Computed values

KIn2Br3 (I4/mmm) by DFT-HSE06 => computed E_g (direct) 2.19 eV, computed E_gap with SO coupling 2.15 eV
SrCaSi (P4/nmm) by DFT-r2SCAN => computed E_g (direct) 0.68 eV